First-principles data

When a P_N center in C6H4Ag2N8 in Pna21 (Wyckoff 4a, (x, y, z) = (0.15, 0.28, 0.47), μ_i fixed by the compound's decomposition products) is calculated with r2SCAN+rVV10 with HSE06 band edges, the formation energy at the VBM for charge state +2 is 0.45 eV, the formation energy at the VBM for charge state +1 is 0.39 eV and the formation energy at the VBM for charge state 0 is 1.16 eV.
When a V_Zn center in BaZn2(PO4)2 in P21/c (site 4e, (x, y, z) = (0.43, 0.07, 0.71), μ limit with the lowest defect E_form) is calculated with r2SCAN with HSE06 band edges, the formation energy at the VBM for charge state +2 is 2.76 eV, the formation energy at the VBM for charge state +1 is 3.78 eV, the formation energy at the VBM for charge state 0 is 4.37 eV, the formation energy at the VBM for charge state -1 is 4.93 eV and the formation energy at the VBM for charge state -2 is 7.76 eV.